First-principles data

We ran MS0 on V$_{\mathrm{Zn}}^{×}$ in ordered Mg$_{0.5}$Cd$_{0.25}$Zn$_{0.25}$O (P4/mmm, #123) (32-site supercell) (remark: doubtful: the moment doesn't fit the electron count, so bands are partly filled on this k-mesh) and found that its net spin moment of the cell is 1.877 μB and its largest spin moment on one atom is 0.171 μB.

We ran TASK on Se$_{\mathrm{Cl}}$ in double perovskite Cl$_{6}$Cs$_{2}$NaY (site fraction 1/24) and found that its net spin moment of the cell is 0.997 μB and its largest spin moment on one atom is 0.536 μB.

When Se$_{\mathrm{As}}$ in As$_{2}$Cr (Pnn2, #34) (site fraction 1/24) is calculated with DFT-r2SCAN (remark: doubtful), the net spin moment of the cell is 0.041 μB and the largest spin moment on one atom is 2.781 μB.

When S$_{\mathrm{Sb}}^{×}$ in BrSSb (Pnma, #62) (24-site supercell) is calculated with r2SCAN+D3(BJ)-ATM, the net spin moment of the cell is 1 μB and the largest spin moment on one atom is 0.262 μB.

When a neutral Ge vacancy in AgRhGeS4 (Imma) (28-atom cell) is calculated with AM05 (remark: doubtful: the moment doesn't fit the electron count, so bands are partly filled on this k-mesh), the net spin moment of the cell is 0.989 μB and the largest spin moment on one atom is 0.157 μB.

When V$_{\mathrm{Hg}}^{×}$ in F$_{6}$HgNi (R$\bar{3}$, #148) (32-site supercell) is calculated with vdW-DF, the net spin moment of the cell is 2 μB and the largest spin moment on one atom is 0.237 μB.

When Br$_{\mathrm{O}}$ (site 1 of 3) in O$_{2}$Si (C2/c, #15) (8.33% Br-doped) is calculated with DFT-r2SCAN, the net spin moment of the cell is 1 μB and the largest spin moment on one atom is 0.145 μB.

When Mo$_{\mathrm{Ta}}$ in O$_{5}$Ta$_{2}$ (Cmmm, #65) (12.5% Mo-doped) is calculated with DFT-HSE06, the net spin moment of the cell is 1 μB and the largest spin moment on one atom is 0.859 μB.

We ran DFT-r2SCAN on Li$_{\mathrm{Si}}$ in lonsdaleite Si (site fraction 1/48) (remark: doubtful: the moment doesn't fit the electron count, so bands are partly filled on this k-mesh) and found that its net spin moment of the cell is 1.5 μB and its largest spin moment on one atom is 0.147 μB.

We ran DFT-r2SCAN on a neutral H interstitial in CsKSiH6 (F-43m) (72-atom cell) and found that its net spin moment of the cell is 1 μB and its largest spin moment on one atom is 0.045 μB.

We ran DFT-PBEsol on Re$_{\mathrm{Cd}}$ in stannite CdCu$_{2}$GeTe$_{4}$ (site fraction 1/4) (remark: doubtful: the moment doesn't fit the electron count, so bands are partly filled on this k-mesh) and found that its net spin moment of the cell is 0.554 μB and its largest spin moment on one atom is 0.248 μB.

When V$_{\mathrm{Ga}}^{×}$ (site 3 of 3) in Al$_{2}$Ga$_{3}$N$_{4}$P (Cm, #8) (30-site supercell) is calculated with DFT-r2SCAN, the net spin moment of the cell is 1 μB.

When a neutral Li interstitial in In5AlSb6 (P3m1) (36-atom cell) is calculated with DFT-r2SCAN (remark: doubtful), the net spin moment of the cell is 0.100 μB and the largest spin moment on one atom is 0.010 μB.

When a neutral Al vacancy in VAl2Cl8 (C2/c) (44-atom cell) is calculated with rVV10, the net spin moment of the cell is 9 μB and the largest spin moment on one atom is 2.376 μB.

When Li$_{\mathrm{i}}^{×}$ in S$_{5}$Se$_{5}$Sn$_{4}$V (P3m1, #156) (45-site supercell) is calculated with HSEsol (remark: doubtful: the cells may differ in a second way, such as a distortion that only some of them made, so their differences needn't come from the stated change), the net spin moment of the cell is 3.679 μB and the largest spin moment on one atom is 1.825 μB.

We ran DFT-PBEsol on V$_{\mathrm{Fr}}^{×}$ (6-fold site) in F$_{6}$Fr$_{3}$Lu (I4/m, #87) (30-site supercell) and found that its net spin moment of the cell is 1 μB and its largest spin moment on one atom is 0.132 μB.

When In$_{\mathrm{Sb}}^{×}$ (site 4 of 5) in In$_{7}$P$_{2}$Sb$_{5}$ (Cm, #8) (42-site supercell) is calculated with optB86b-vdW (remark: doubtful: the moment doesn't fit the electron count, so bands are partly filled on this k-mesh), the net spin moment of the cell is 0.545 μB and the largest spin moment on one atom is 0.053 μB.

When a neutral In vacancy (site 3 of 5) in In5GaAl2As8 (Pm) (32-atom cell) is calculated with r2SCAN+D4 (remark: doubtful: the moment doesn't fit the electron count, so bands are partly filled on this k-mesh), the net spin moment of the cell is 1.889 μB and the largest spin moment on one atom is 0.377 μB.

We ran LDA+U+SOC on Fe$_{\mathrm{Ga}}$ in hexagonal GaP (site fraction 1/18) and found that its net spin moment of the cell is 4.979 μB, its largest spin moment on one atom is 3.634 μB and its largest orbital moment on one atom, in size is 0.086 μB.

We ran DFT-r2SCAN on Cl$_{\mathrm{O}}$ (site 1 of 4) in CoO$_{7}$P$_{2}$ (C2, #5) (site fraction 1/21) and found that its net spin moment of the cell is 14 μB and its largest spin moment on one atom is 3.232 μB.

We ran DFT-r2SCAN on V$_{\mathrm{B}}^{×}$ (site 1 of 2) in huntite-type Al$_{3}$B$_{4}$O$_{12}$Tm (40-site supercell) (remark: doubtful: the cell isn't fully relaxed) and found that its net spin moment of the cell is 7 μB and its largest spin moment on one atom is 1.966 μB.

We ran DFT-PBEsol on Ba$_{\mathrm{K}}$ in AlK$_{2}$NaP$_{2}$ (Ibam, #72) (site fraction 1/8) (remark: doubtful: the moment doesn't fit the electron count, so bands are partly filled on this k-mesh) and found that its net spin moment of the cell is 0.700 μB and its largest spin moment on one atom is 0.075 μB.

When a phosphorus-on-sulfur substitution (PS) in Cu2InBS4 (I-4, No. 82) (sublattice concentration 1/20) is calculated with r2SCAN+rVV10, the net spin moment of the cell is 1 μB and the largest spin moment on one atom is 0.170 μB.

We ran DFT-r2SCAN on a neutral In vacancy in MgInGaO4 (Imma) (28-atom cell) and found that its net spin moment of the cell is 3 μB and its largest spin moment on one atom is 0.652 μB.